CaBi4Si3O13 in P6_3, No. 173 was studied in r2SCAN meta-GGA, where its rms displacement along one axis at 0 K (Ca) equals 0.052 Å, its rms displacement along one axis at 0 K (Bi) equals 0.032 Å, its rms displacement along one axis at 0 K (Si) equals 0.042 Å and its rms displacement along one axis at 0 K (O) equals 0.063 Å.

the La-Au-Sn compound LaAuSn in P6_3mc, No. 186 was studied in r2SCAN meta-GGA, where its rms displacement along one axis at 0 K (La) equals 0.038 Å, its rms displacement along one axis at 0 K (Au) equals 0.042 Å and its rms displacement along one axis at 0 K (Sn) equals 0.038 Å.

Within r2SCAN meta-GGA, the yttrium cobalt germanide Y3Co2Ge3 in Cmcm, No. 63 is found to have a rms displacement along one axis at 0 K (Y) of 0.038 Å, a rms displacement along one axis at 0 K (Co) of 0.044 Å and a rms displacement along one axis at 0 K (Ge) of 0.040 Å.

the calcium magnesium zinc oxide CaMg6ZnO8 in P4/mmm, No. 123 was studied in r2SCAN meta-GGA, where its rms displacement along one axis at 0 K (Ca) equals 0.039 Å, its rms displacement along one axis at 0 K (Mg) equals 0.050 Å, its rms displacement along one axis at 0 K (Zn) equals 0.040 Å and its rms displacement along one axis at 0 K (O) equals 0.054 Å.

Within r2SCAN+rVV10, Sr2CaAs2 in Ibam is found to have a rms displacement along one axis at 0 K (Sr) of 0.048 Å, a rms displacement along one axis at 0 K (Ca) of 0.053 Å and a rms displacement along one axis at 0 K (As) of 0.047 Å.

Within r2SCAN meta-GGA, eta-W3Ni3C is found to have a rms displacement along one axis at 0 K (W) of 0.028 Å, a rms displacement along one axis at 0 K (Ni) of 0.037 Å and a rms displacement along one axis at 0 K (C) of 0.052 Å.

BaI2·2H2O in C2/c was studied in r2SCAN meta-GGA, where its rms displacement along one axis at 0 K (Ba) equals 0.046 Å, its rms displacement along one axis at 0 K (O) equals 0.077 Å, its rms displacement along one axis at 0 K (H) equals 0.156 Å and its rms displacement along one axis at 0 K (I) equals 0.049 Å.

the indium sulfide InS in R3m, No. 160 was studied in r2SCAN+rVV10, where its rms displacement along one axis at 0 K (In) equals 0.043 Å and its rms displacement along one axis at 0 K (S) equals 0.053 Å.

SrBPO5 in P3_121, No. 152 was studied in r2SCAN meta-GGA, where its rms displacement along one axis at 0 K (Sr) equals 0.041 Å, its rms displacement along one axis at 0 K (B) equals 0.052 Å, its rms displacement along one axis at 0 K (P) equals 0.040 Å and its rms displacement along one axis at 0 K (O) equals 0.058 Å.

Within r2SCAN meta-GGA, montebrasite (LiAl(PO4)(OH)) is found to have a rms displacement along one axis at 0 K (Li) of 0.086 Å, a rms displacement along one axis at 0 K (Al) of 0.043 Å, a rms displacement along one axis at 0 K (H) of 0.125 Å, a rms displacement along one axis at 0 K (P) of 0.037 Å and a rms displacement along one axis at 0 K (O) of 0.053 Å.

μ-Nb6Co7 was studied in r2SCAN meta-GGA, where its rms displacement along one axis at 0 K (Nb) equals 0.036 Å and its rms displacement along one axis at 0 K (Co) equals 0.039 Å.

Within r2SCAN+rVV10, the magnesium indium tin selenide MgIn4SnSe8 in R3m, No. 160 is found to have a rms displacement along one axis at 0 K (Mg) of 0.061 Å, a rms displacement along one axis at 0 K (In) of 0.045 Å, a rms displacement along one axis at 0 K (Sn) of 0.046 Å and a rms displacement along one axis at 0 K (Se) of 0.047 Å.

Within r2SCAN meta-GGA, the magnesium ruthenium oxide MgRu2O6 in P4_2/mnm, No. 136 is found to have a rms displacement along one axis at 0 K (Mg) of 0.049 Å, a rms displacement along one axis at 0 K (Ru) of 0.029 Å and a rms displacement along one axis at 0 K (O) of 0.053 Å.

Tm2MgSe4 in Fd-3m was studied in r2SCAN+rVV10, where its rms displacement along one axis at 0 K (Tm) equals 0.036 Å, its rms displacement along one axis at 0 K (Mg) equals 0.059 Å and its rms displacement along one axis at 0 K (Se) equals 0.043 Å.

Within r2SCAN+U, the barium niobium molybdenum oxide Ba3Nb2MoO9 in P-3m1, No. 164 is found to have a rms displacement along one axis at 0 K (Ba) of 0.036 Å, a rms displacement along one axis at 0 K (Nb) of 0.030 Å, a rms displacement along one axis at 0 K (Mo) of 0.030 Å and a rms displacement along one axis at 0 K (O) of 0.057 Å.

C14 MoBe2 was studied in r2SCAN meta-GGA, where its rms displacement along one axis at 0 K (Mo) equals 0.030 Å and its rms displacement along one axis at 0 K (Be) equals 0.062 Å.

Within r2SCAN+U, pyroxene CaMnGe2O6 is found to have a rms displacement along one axis at 0 K (Ca) of 0.049 Å, a rms displacement along one axis at 0 K (Mn) of 0.043 Å, a rms displacement along one axis at 0 K (Ge) of 0.036 Å and a rms displacement along one axis at 0 K (O) of 0.058 Å.

Within r2SCAN meta-GGA, HfTiSnO6 in P42nm is found to have a rms displacement along one axis at 0 K (Hf) of 0.029 Å, a rms displacement along one axis at 0 K (Ti) of 0.039 Å, a rms displacement along one axis at 0 K (Sn) of 0.030 Å and a rms displacement along one axis at 0 K (O) of 0.054 Å.

vacancy-ordered double perovskite Cs2TeCl6 was studied in r2SCAN+rVV10, where its rms displacement along one axis at 0 K (Cs) equals 0.051 Å, its rms displacement along one axis at 0 K (Te) equals 0.041 Å and its rms displacement along one axis at 0 K (Cl) equals 0.067 Å.

Within r2SCAN meta-GGA, the magnesium aluminum oxide Mg5Al7O16 in P2/m, No. 10 is found to have a rms displacement along one axis at 0 K (Mg) of 0.048 Å, a rms displacement along one axis at 0 K (Al) of 0.044 Å and a rms displacement along one axis at 0 K (O) of 0.050 Å.

monoclinic FeNbO4 in P2/c was studied in r2SCAN+U, where its rms displacement along one axis at 0 K (Fe) equals 0.039 Å, its rms displacement along one axis at 0 K (Nb) equals 0.032 Å and its rms displacement along one axis at 0 K (O) equals 0.054 Å.

CrGeVO6 in P4_2nm, No. 102 was studied in r2SCAN+U, where its rms displacement along one axis at 0 K (Cr) equals 0.035 Å, its rms displacement along one axis at 0 K (Ge) equals 0.034 Å, its rms displacement along one axis at 0 K (V) equals 0.038 Å and its rms displacement along one axis at 0 K (O) equals 0.051 Å.

Within r2SCAN meta-GGA, the nickel iron sulfide NiFeS4 in P2_1/c, No. 14 is found to have a rms displacement along one axis at 0 K (Ni) of 0.041 Å, a rms displacement along one axis at 0 K (Fe) of 0.036 Å and a rms displacement along one axis at 0 K (S) of 0.043 Å.

Within r2SCAN meta-GGA, Zn4Se3S in P-43m is found to have a rms displacement along one axis at 0 K (Zn) of 0.048 Å, a rms displacement along one axis at 0 K (Se) of 0.041 Å and a rms displacement along one axis at 0 K (S) of 0.050 Å.

Within r2SCAN meta-GGA, the yttrium copper fluoride YCuF6 in R-3, No. 148 is found to have a rms displacement along one axis at 0 K (Y) of 0.040 Å, a rms displacement along one axis at 0 K (Cu) of 0.039 Å and a rms displacement along one axis at 0 K (F) of 0.067 Å.

Within r2SCAN meta-GGA, the gadolinium titanium germanide GdTiGe in I4/mmm, No. 139 is found to have a rms displacement along one axis at 0 K (Gd) of 0.033 Å, a rms displacement along one axis at 0 K (Ti) of 0.045 Å and a rms displacement along one axis at 0 K (Ge) of 0.040 Å.

NaFe(SeO4)2 in C2/m, No. 12 was studied in r2SCAN+U, where its rms displacement along one axis at 0 K (Na) equals 0.075 Å, its rms displacement along one axis at 0 K (Fe) equals 0.042 Å, its rms displacement along one axis at 0 K (Se) equals 0.037 Å and its rms displacement along one axis at 0 K (O) equals 0.064 Å.

Within r2SCAN meta-GGA, half-Heusler HfCoBi is found to have a rms displacement along one axis at 0 K (Hf) of 0.029 Å, a rms displacement along one axis at 0 K (Co) of 0.038 Å and a rms displacement along one axis at 0 K (Bi) of 0.028 Å.

Within r2SCAN+U, SrFe(PO4)F2 in P2_1/c, No. 14 is found to have a rms displacement along one axis at 0 K (Sr) of 0.046 Å, a rms displacement along one axis at 0 K (Fe) of 0.039 Å, a rms displacement along one axis at 0 K (P) of 0.040 Å, a rms displacement along one axis at 0 K (O) of 0.060 Å and a rms displacement along one axis at 0 K (F) of 0.061 Å.

the lithium strontium tantalum oxide Li2SrTa2O7 in Cmcm, No. 63 was studied in r2SCAN meta-GGA, where its rms displacement along one axis at 0 K (Li) equals 0.089 Å, its rms displacement along one axis at 0 K (Sr) equals 0.040 Å, its rms displacement along one axis at 0 K (Ta) equals 0.027 Å and its rms displacement along one axis at 0 K (O) equals 0.058 Å.

Within r2SCAN meta-GGA, the silver indium sulfide AgInS2 in R-3m, No. 166 is found to have a rms displacement along one axis at 0 K (Ag) of 0.052 Å, a rms displacement along one axis at 0 K (In) of 0.040 Å and a rms displacement along one axis at 0 K (S) of 0.055 Å.

Within r2SCAN+rVV10, the magnesium aluminum selenide Mg2Al2Se5 in P-3m1, No. 164 is found to have a rms displacement along one axis at 0 K (Mg) of 0.061 Å, a rms displacement along one axis at 0 K (Al) of 0.053 Å and a rms displacement along one axis at 0 K (Se) of 0.043 Å.